Calculated properties

With r²SCAN+D3(BJ)-ATM, we obtain for pyrochlore scandium disilicate (Fd-3m, no. 227) (ε_biax = -1% in the (111) plane) (remark: without LO-TO splitting) a highest zone-center phonon frequency of 911 cm⁻¹.